Calculated properties

Task: estimate the r2SCAN result for K3W4O12 in Im-3m.
Answer: ΔH_f -2.34 eV/atom